| compound | case | functional | remark | adsorption energy (negative if bound) [eV] |
|---|---|---|---|---|
| MoOCl4/a-SiO2 (dried surface, strained exposed Si, 1.4 free OH nm⁻²) | associative (non-dissociative) adsorption at 0.69 nm⁻² | RPA@PBEsol//r2SCAN+rVV10 | not checked against measurements; one small patch, and a learned potential made the glass; the surface is metastable, as it has a lower form; at best metastable, as a reacted form is lower in r2SCAN+rVV10 | -0.68 |